Calculated properties

RPBE predicts that a P_i center in Co (No. 225) (ferromagnetic phase, P at its ground-state site, 6 Co in its first shell) has a minimum P-Co distance of 2.07 angstrom and a P offset from the nearest ideal Co position of 1.78 angstrom.